Computed values

| Compound | Symmetry | Method | Bulk elastic modulus [GPa] |
|---|---|---|---|
| Pt3Ag5 | R-3m | GGA-PBEsol | 176 |
| CaMgGe | P-62m | PET-OMat-S (machine-learned potential) | 46 |
| BaSrAu3Ge4As | Pmm2 | SevenNet-0 (machine-learned potential) | 60 |
| Cd5MgTe5S | Cm | PET-OMat-S+D3(BJ) (machine-learned potential) | 43 |
| In2Ga2PSb3 | P3m1 | PET-OMat-S (machine-learned potential) | 42 |
| In3Se2S2 | C2/m | MACE-MPA-0 (machine-learned potential) | 40 |
| Y2ZnAl | P4/mmm | GGA-PBEsol | 68 |
| HfTa3Si2Ge2 | Pm | PET-MAD-S 1.6 (machine-learned potential) | 174 |